Simulation summary

formula; symmetry; case; theory; remark; electron effective mass [mₑ]; expt.
ordered Hf₀.₅Zr₀.₅O₂; R-3m, no. 166; -; PBEsol; -; 0.83; -
InTe; P6₃/mmc, no. 194; -; r2SCAN+rVV10; -; 0.27; InTe (tetragonal, I4/mcm): electron mass = 0.09 m_e
LaTaO4; P-4m2; -; r²SCAN; -; 0.87; -
Bi₂Te₃; R-3m, no. 166; -1.5% biaxial strain in the (0001) plane; optB86b-vdW; -; 0.09; unstrained Bi2Te3 (tetradymite, R-3m): electron mass = 0.58 m_e (density-of-states)
beta-GaN; -; -; PW91; -; 0.14; electron mass = 0.15 m_e (zincblende, band edge)
AlO₄Sb; P3₁21, no. 152; -; PBE; -; 0.51; -
ordered In₀.₄Ga₀.₆P; R3m, no. 160; -; r2SCAN+rVV10; -; 0.15; -
CdSnTe₂; -; free-standing 2D crystal; vdW-DF-cx; -; 0.31; -
F₂Pb; P4₁2₁2, no. 92; -; PBE; -; 0.73; -
rock-salt BrK; -; at 3 GPa; LDA; -; 0.33; BrK (Fm-3m) at ambient pressure: electron mass = 0.7 m_e (polaron mass, cyclotron resonance)
ordered Mg₀.₃₇₅Zn₀.₆₂₅O; P3m1, no. 156; +2% uniaxial strain along [1-100]; PBE; -; 0.25; -
GeS₃SeSn; P1, no. 1; -; PBEsol; -; 0.29; -
ordered PbS₀.₂₅Se₀.₇₅; Pmm2, no. 25; -; PBE; doubtful; 0.15; -
Ga5PAs3Sb; Cm; -; LAK; -; 0.08; -
AlAs₂Ga₂P; Pm, no. 6; -2% biaxial strain in the (001) plane; PBEsol; -; 0.17; -
C5Si; P3m1; +0.75% biaxial strain in the (0001) plane; PBE; -; 0.43; -